r²SCAN+SOC gives Na2TiN2 (P-3m1) a formation enthalpy of -0.74 eV per atom.